Calculated properties

compound & symmetry & theory & ΔE$_{f}$ [eV/atom] \\
\hline
Rb$_{2}$PdF$_{3}$Br & Amm2, #38 & r²SCAN & -2.15 \\